Simulation summary

the Ti3Ge2 (111) surface in P4/mbm, #127 was studied in r²SCAN, where its specific surface energy equals 1.88 J/m^2. Within HSE, Ba5CaIr4O18 in P1 is found to have a theoretical VBM–CBM gap of 2.17 eV. SeOF2 in P21 was studied in r2SCAN+rVV10, where its stabilisation energy of the self-trapped hole relative to the delocalised hole equals 1.32 eV, its hole polaron level depth (ε_pol − E_VBM) equals 3.07 eV and its hole hopping activation energy E_a equals 0.743 eV. Ni4Al3Si in Im-3m was studied in r²SCAN, where its mass density equals 6.24 g/cm3, its energy relative to the most stable decomposition products equals 18 meV/atom, its cohesion energy equals 4.87 eV atom⁻¹ and its DOS at the Fermi level equals 0.32 per eV per atom. Within derived from HSE06, and from the study of self-trapping (r2SCAN, with the carrier's self-interaction removed), with any spin-orbit correction, Cd2Ta2O7 in Fd-3m, #227 is found to have a theoretical conduction band minimum relative to the small hole polaron level, with any spin-orbit correction to E_g of 1.95 eV. the Heusler Ni2ZrIn (211) surface in Fm-3m, #225 (without spin polarization) was studied in r²SCAN, where its E_vac − E_F equals 3.87 eV. Within r2SCAN+rVV10, Li2GeVO5 in P4/nmm, #129 is found to have an atomic volume of 10.5 Å^3/atom. A neutral vacancy on the O sublattice in K2WO4 in C2/m, #12 (O-rich) was studied in r²SCAN, where its formation energy E_f equals 5.06 eV. Within r2SCAN+rVV10, CdIn4P4Se in R3m, #160 is found to have a mass density of 4.94 g/cm3, an energy relative to the most stable decomposition products of 11 meV/atom and a cohesion energy of 3.30 eV atom⁻¹. the Sc18WMo2O36 (0001) surface in P-3, #147 was studied in r²SCAN, where its IP equals 6.95 eV. Within r2SCAN+rVV10, CuIn31Sn16Se16 in P2, #3 is found to have a mass density of 5.50 g/cm3, an energy relative to the most stable decomposition products of 73 meV/atom and a cohesion energy of 3.16 eV atom⁻¹. the Sc4Sn2N (001) surface in I4/mmm, #139 was studied in r²SCAN, where its specific surface energy equals 0.68 J/m^2. Within r2SCAN+rVV10, K3TeCl in P2_1/m, #11 is found to have an atomic volume of 38.9 Å^3/atom. Within r²SCAN, the Cu3RuO6 (21-31) surface in R-3, #148 is found to have a specific surface energy of 0.87 J/m^2. Within HSE, ordered As2Te1.5Se1.5 in Cm, #8 is found to have a theoretical minimum direct band gap of 0.57 eV and a theoretical band-gap energy (incl. SOC) of 0.42 eV. Experiment gives As2Te1.5Se1.5 (alloy, amorphous) an optical gap of 0.94 eV (optical absorption edge). BaMg28CdZn2O32 in I4/mmm was studied in r2SCANh, where its atomic volume equals 9.9 Å^3/atom.